DFT results

Calculations on DyNiGe2 (1 3 1) (space group Cmcm, No. 63) with RPBE (remark: on (131), next to Dy and Ni) yield a DFT-RPBE energy of side-by-side H2 dissociation products of 0.13 eV.
With RPBE, we obtain for the (11-20) surface of Ba12CaAu7 (space group R-3) (remark: on (11−20), next to Ba) a DFT-RPBE energy of side-by-side H2 dissociation products of -0.44 eV.
Calculations on Fe4Co (1 1 0) (space group I4/mmm, No. 139) with RPBE (remark: on (110), next to Fe) yield a DFT-RPBE energy of side-by-side H2 dissociation products of -1.07 eV.
With RPBE, we obtain for the (101) surface of L10 MnPd (space group P4/mmm) (remark: on (101), next to Mn and Pd) a DFT-RPBE energy of side-by-side H2 dissociation products of -0.11 eV.
Calculations on L10 FePd (1 0 1) (space group P4/mmm, No. 123) with RPBE (remark: on (101), next to Fe and Pd) yield a DFT-RPBE energy of side-by-side H2 dissociation products of -0.46 eV.
Calculations on the (100) surface of MgNi3C (space group Pm-3m) with RPBE (remark: on the MgNi side of (100), next to Ni) yield a DFT-RPBE energy of side-by-side H2 dissociation products of -0.83 eV.
Calculations on Ti2Mn4Al3 (0 0 1) (space group I4/mmm, No. 139) with RPBE (remark: on (001), next to Al and Mn) yield a DFT-RPBE energy of side-by-side H2 dissociation products of -0.11 eV.
With RPBE, we obtain for the (103) surface of LaNi2Ga5 (space group Immm) (remark: on (103), next to La and Ni) a DFT-RPBE energy of side-by-side H2 dissociation products of 0.00 eV.
Calculations on Ni4AuAl3 (1 1 2) (space group P4/mmm, No. 123) with RPBE (remark: on (112), next to Al and Ni) yield a DFT-RPBE energy of side-by-side H2 dissociation products of -0.68 eV.
Calculations on Sc4SnN3 (0001) (space group P6_3/mmc, No. 194) with RPBE (remark: on the Sc side of (0001), next to Sc) yield a DFT-RPBE energy of side-by-side H2 dissociation products of -2.65 eV.
Calculations on the (010) surface of Mn3FeGe2 (space group Ibam) with RPBE (remark: on (010), next to Mn) yield a DFT-RPBE energy of side-by-side H2 dissociation products of 0.72 eV.
With RPBE, we obtain for the (10-10) surface of Zr5Sb3N (space group P63/mcm) (remark: on (10−10), next to Zr) a DFT-RPBE energy of side-by-side H2 dissociation products of -0.86 eV.